Simulation summary

| Crystal | Space group | Case | Functional | Remark | Result |
|---|---|---|---|---|---|
| aqueous Si(CH2SiH3)2(OH)-CH2SiH3 + HF reaction (Si-C cleavage, SiC or SiCO cluster model) | - | with 3 extra water molecules treated explicitly, 1 mol L⁻¹ etchant, via a dissociative pathway | ωB97M-V/SMD//B3LYP-D4 | this method missed its lab check; no saddle was found, so a constrained structure stands in for it | electronic energy ΔE_el of the second TS (H transfer with rupture of the Si–C bond) referenced to the infinitely separated reactants 99.8 kJ/mol; electronic energy of the third transition state relative to the separated reactants (Si-F forms and 3 H transfers) 80.9 kJ/mol |
| monoclinic ZrO2 | - | Al-on-Zr substitution neighboring H at an interstitial site, C1-symmetric defect with net charge -2 | HSE06 at r²SCAN's lattice | - | shortest H–Zr bond length at the defect (72-site supercell, single k-point) 1.951 Å; average distance between the defect Al and its 4 neighbouring O atoms in a supercell of 72 lattice sites sampled at a single k-point 1.878 Å |
| Ga2O3 (amorphous) | - | Ga atom (bonded to 4 O; 3.22 Å from the defect) at an O vacancy (charge 0; the missing O was bonded to 3 Ga; nearest metals Ga at 1.3 Å, Ga at 1.8 Å, Ga at 1.9 Å, Ga at 3.2 Å and Ga at 3.4 Å) | DFT (r2SCAN) | not checked against measurements; a learned potential made the glass; includes a lasting rearrangement of the glass; with the core hole its sign may differ | initial-state Ga 1s core-level shift (CLS) from the mean Ga binding energy in the defect-free film 0.28 eV; initial-state Ga 1s core-level shift (CLS) from the same atom's binding energy in the pristine structure -0.24 eV |
| surface-bound C atom on Al-terminated Al3Ti(110) | - | - | rev-vdW-DF2 | this method missed its lab check | formation energy relative to CH4(g) and H2(g) 2.13 eV |
| amorphous InGaZnO4 (cooled at 270 K/ps) | - | Zn atom (bonded to 4 O; 2.68 Å from the defect) at interstitial H (charge +1; as a hydroxyl; nearest metals Zn at 2.2 Å, Ga at 2.4 Å, Zn at 2.6 Å, Zn at 2.7 Å and In at 2.7 Å) | LAK on r²SCAN geometries | such values missed their lab check; a learned potential made the glass | ⁶⁷Zn quadrupolar coupling constant C_Q 23.4 MHz |
| AlN (wurtzite), In content 16.7% of cation sites | - | (0001)-oriented film at +3% biaxial strain, single Al40In8N48 special quasirandom structure | DFT-PBEsol | the same calculation in HSE06 missed its lab check | theoretical band gap (counting any defect levels) 2.43 eV |
| fluorinated α-phase Al2O3(0001) with 10.2 F per square nanometre | - | ligand transfer F* + SiCl2(CH3)2 → Cl* + SiFCl(CH3)2, which hands Cl to a top Al atom (originally bonded to 2 O and 2 F), surface area of 1.37 nm² per cell | transition-state theory on ωB97M-V//r²SCAN+rVV10 | r2SCAN+rVV10 missed its lab check on barriers; the starting site has a lower form | log10 of the rate of passing over the activation barrier in s⁻¹ per available site, gas reactant at 1 Torr, 150 °C 1.7; log10 of the rate of passing over the activation barrier in s⁻¹ per available site, gas reactant at 1 Torr, 250 °C 1.5; log10 of the rate of passing over the activation barrier in s⁻¹ per available site, gas reactant at 1 Torr, 350 °C 1.4; log10(k/s⁻¹) from the adsorbed state at 150 °C 6.2; log10(k/s⁻¹) from the adsorbed state at 250 °C 7.4; log10(k/s⁻¹) from the adsorbed state at 350 °C 8.2 |
| bare C54-TiSi2(001) | - | reaction Ru(tmm)(CO)3 → Ru(CO)3* + tmm* (Ru(tmm)(CO)3 = tricarbonyl(trimethylenemethane)ruthenium) at a full inhibitor layer of butanethiol (bound by BuSH → C4H9S* + H*; 5.1 per nm²), 1.57 nm² cell | optB88-vdW//r²SCAN+rVV10 | not checked against measurements; a surface atom is drawn up, over an unknown barrier; from a constrained structure, not a true saddle; its electronic state is in doubt; other bonds change too; the slab has a lower form | E_TS − E(separated reactants) 2.86 eV; transition-state energy relative to the adsorbed state 3.42 eV; ΔE_TS = E_TS(with inhibitor) − E_TS(without inhibitor), best site on each surface 5.29 eV |
| α-quartz SiO2 | P3221 | B-on-Si substitution neighboring a B-on-Si substitution, charge -1, spin 1/2, about C1 symmetry, nucleus: B with 4 O at 1.42 to 1.61 Å, part of the defect, 1.61 Å from the atom with the most spin | hybrid DFT (HSE06) | - | boron-11 quadrupole coupling constant (QCC) 1.33 MHz; η 0.28; atomic spin population (Voronoi partitioning) -0.011 electrons; s-orbital spin population in the atom's PAW sphere -0.003 electrons; net p-electron spin within the atom's projector augmented-wave sphere -0.011 electrons |
| Pmn21-HfO2 (polar orthorhombic) as a freestanding (110) slab 5 cation layers thick | - | top and bottom surfaces each with 2 H2O added per 47 Å², Miller indices of the 3.4 × 5.1 × 3.8 Å cell | r²SCAN+rVV10 | not checked against measurements; sensitive to the arrangement of H | average metal–oxygen bond distance for O bonded to 3 cations on the side with the lower vacuum level 2.12 Å; average net charge from Bader partitioning for oxygen bonded to 3 cations at the surface with the lower vacuum energy level -1.31 e; average metal–oxygen bond distance for O bonded to 4 cations on the side with the lower vacuum level 2.21 Å; average net charge from Bader partitioning for oxygen bonded to 4 cations at the surface with the lower vacuum energy level -1.36 e; ⟨d(OH–cation)⟩ for OH bound to 1 cation (lower-vacuum-level surface) 2.05 Å; average net Bader charge of OH with 1 cation neighbor at the lower-vacuum-level surface -0.66 e |
| a-In-Zn-O (cation ratio In:Zn = 1:3) | - | O atom (bonded to 1 In and 3 Zn; 3.54 Å from the defect) at an O vacancy (charge 0; the missing O was bonded to 2 In and 2 Zn; nearest metals Zn at 1.6 Å, In at 2.0 Å, Zn at 2.2 Å, In at 2.6 Å and Zn at 2.7 Å) | LAK on r²SCAN geometries | such values missed their lab check; a learned potential made the glass; it may ionize in a larger cell | ¹⁷O quadrupole coupling C_Q (eQV_zz/h) -2.17 MHz |
| Ta5B6 | Cmmm | - | optB88-vdW//rev-vdW-DF2 | not checked against measurements | formation energy per atom -0.74 eV per atom |
| wurtzite AlN | P63mc | Li-on-Al substitution neighboring a Ti-on-Al substitution, lowest formation energy configuration for each q | hybrid DFT (HSE06) | not checked against measurements | relaxation volume at charge -1, Fermi level at the top of the valence band 5.1 Å3; relaxation volume in charge state -1 with the Fermi level at the conduction band minimum -1.9 Å3; change in formation energy per unit tensile biaxial strain in the (001) plane for charge state -1 with the Fermi level at the valence band maximum -277 meV/%; strain sensitivity of the defect formation energy under [100] uniaxial tensile stress, signed minimum over orientations (q = -1, Fermi level at VBM) -110 meV/%; maximum strain derivative of the defect formation energy over orientations, uniaxial tension along [100], charge state -1, Fermi level at the VBM -93 meV/% |
| TaCl2Br⁺ formation from gas-phase TaCl3Br (e⁻ + TaCl3Br → TaCl2Br⁺ + Cl + 2e⁻) | - | - | B2GP-PLYP-D3(BJ)//ωB97X-D3(BJ) | not checked against measurements | 0 K thermochemical threshold energy 11.82 eV |
| non-crystalline Si3N4 with 4.3 surface NH2 and 4.3 surface NH per square nanometer | - | MoCl5 adsorbed on a full inhibitor layer of 1,2-ethanedithiol (bound by ethanedithiol + NH2* → C2H5S2* + NH3; 3.4 per nm²), less one molecule per cell,, A = 1.16 nm² per cell | rev-vdW-DF2//r²SCAN+rVV10 | not checked against measurements; one patch of a glass that a learned potential made; the reference layer relaxed to a lower form; the slab has a lower form | energy change on adsorption of the intact molecule (negative if bound) -1.20 eV |
| the aqueous equilibrium [Ru(H2O)6]³⁺ + C2O4²⁻ ⇌ [Ru(C2O4)(H2O)4]⁺ + 2 H2O | - | ligand, in any protonation state: oxalate | ωB97M-V/SMD//B3LYP-D4 with no outer waters | this method missed its lab check; the method's mean absolute error on like measurements is 8.1 log units | common logarithm of the equilibrium binding constant at 25 °C 26.6; Δ_rG° at 25 °C -151.6 kJ/mol |
| intermediate in the gas-phase formation of GaH(C2H5)2 and BH2CH2CH3 from Ga(C2H5)3 and BH3 via ligand exchange | - | in the singlet state, with the new bonds and those yet to be cleaved | PBE0-D3(BJ)//ωB97X-D3(BJ) | not checked against measurements | enthalpy relative to the separated reactants at 298 K -134.4 kJ/mol |
| non-crystalline In–Ga–Zn oxide with [In]:[Ga]:[Zn] = 1:2:1 | - | O vacancy holding one H (charge 0; as H on metal; the missing O was bonded to 1 In and 2 Ga; nearest metals Ga at 1.9 Å, In at 2.1 Å, Ga at 2.6 Å, Zn at 2.7 Å and In at 3.3 Å) | HSE06 on r²SCAN geometries | not checked against measurements; a learned potential made the glass; this form is never the stable one in HSE06 | standard deviation of the full EPR spectrum due to In, Ga and H hyperfine splittings 238.7 mT; root-mean-square width of the entire electron spin resonance spectrum arising from indium, gallium and hydrogen hyperfine interactions (neglecting the nucleus that broadens it most) 24.6 mT; spin delocalization (participation ratio, fraction of the ~170-atom cell) 0.038 |
| Ge dangling bond with three Ge back-bonds in the near-interface region of Ge(001) covered by GeO2 | - | 1.5 Å into the Ge from interface 2, total charge 0, reaction: Ge-H → bare Ge + H in a nearby bond | RPBE | one path at one site in one model; may include a change elsewhere in the stack; more than one step, with one saddle converged; the products have a lower arrangement; not checked against measurements | E_a,rev 0.43 eV |
| gas-phase dissociation AlCl(OiPr) → Al(OiPr) + Cl | - | - | r²SCAN-D4//ωB97X-D3(BJ) | not checked against measurements | bond cleavage energy at 0 K 3.28 eV |
| SiHN(CH3)2(ads) → N(CH3)2(ads) + SiH(ads) on Mo(110) | - | - | harmonic transition-state theory on optB88-vdW//rev-vdW-DF2 | the same calculation in rev-vdW-DF2 missed its lab check on barriers | lg(k_fwd/s⁻¹) at 200 °C 7.9; lg(k_fwd/s⁻¹) at 300 °C 8.6; lg(k_fwd/s⁻¹) at 400 °C 9.1; log10(k_rev/s⁻¹) at 300 °C, per site at unit coverages 6.0 |
| amorphous In-Ga-Zn oxide (In:Ga:Zn = 10:1:1) | - | O atom (bonded to 3 In and 1 Zn; 3.20 Å from the defect) at an O vacancy holding two H (charge +2; as one H on metal and a hydroxyl; the missing O was bonded to 2 In, 1 Ga and 1 Zn; nearest metals In at 2.1 Å, Zn at 2.2 Å, In at 2.2 Å, Ga at 2.4 Å and Ga at 3.7 Å) | DFT (r2SCAN) | not checked against measurements; a learned potential made the glass; without the cell's charged background, about 0.2 eV higher per unit of positive charge; with the core hole its sign may differ | initial-state O 1s core-level shift (CLS) from the mean O binding energy in the defect-free film 0.11 eV; initial-state O 1s core-level shift (CLS) from the same atom's binding energy in the pristine structure 0.34 eV |
| monoclinic (P21/c) ZrO2 with Sc on 6.25% of the cation sites and compensating vacancies on 1.56% of the O sites | - | clamped to the polar phase's (001) plane at +1% biaxial strain, in its own lowest orientation, one quasi-random Zr30Sc2O63 cell | HSE06 on r²SCAN+rVV10 geometries | not checked against measurements | theoretical band gap (counting any defect levels) 4.99 eV |
| GaN (0001) growth surface, 2×2, with N adatoms and H surface coverage | - | reaction Al(CH3)3(g) + H* → Al(CH3)2* + CH4(g) (exchange with a surface group; the molecule's C atom bonds to the surface group's H atom, and the rest of the molecule stays on the surface) at a surface N adatom, A = 1.05 nm² per surface cell | ωB97M-V//r²SCAN+rVV10 | not checked against measurements; a lower path may exist | forward reaction barrier from the adsorbed state 1.17 eV; saddle-point energy relative to the separated reactants 0.06 eV; ΔE‡_rev (adsorbed products) 1.65 eV; overall reaction barrier, maximum energy rise from any state to a subsequent state, including product desorption 1.17 eV |